Simulation summary

formula; symmetry; functional; remark; mixing energy relative to Cd6S5Se and Hg6S5Se in the R3m structure [meV per atom]
monoclinic Cd3Hg9S10Se2; Pm; HSE06 hybrid DFT; doubtful: it includes the strain energy of another functional's geometry; -0.679